Task: estimate the r2SCAN result for an O atom (bonded to 1 Ga and 2 Zn at 1.80 to 1.94 Å) (the higher in coupling of 2 such) in amorphous Ga-Zn-O with Ga:Zn = 1:2 (defect-free quenched configuration #2) (remark: such values missed their lab check; a learned potential made the glass).
Answer: oxygen-17 quadrupolar coupling C_Q 5.29 MHz and asymmetry parameter of the nuclear quadrupole interaction 0.30

Task: estimate the optB88-vdW//rev-vdW-DF2 result for an atomic carbon overlayer on the silicon-terminated (210) face of HfSi (unit cell with b < c < a) (periodic surface cell of 1.07 square nanometres) (remark: not checked against measurements; the surface itself rearranges).
Answer: E_form per adsorbate (mean, 0.9 nm⁻², reference states CH4(g), H2(g)) 2.00 eV, E_form per adsorbate (mean, 3.7 nm⁻², reference states CH4(g), H2(g)) 1.94 eV, E_form per adsorbate (mean, 5.6 nm⁻², reference states CH4(g), H2(g)) 1.93 eV, E_form per adsorbate (mean, 7.5 nm⁻², reference states CH4(g), H2(g)) 1.97 eV, E_form per adsorbate (mean, 8.4 nm⁻², reference states CH4(g), H2(g)) 1.98 eV and E_form per adsorbate (mean, 11.2 nm⁻², reference states CH4(g), H2(g)) 2.08 eV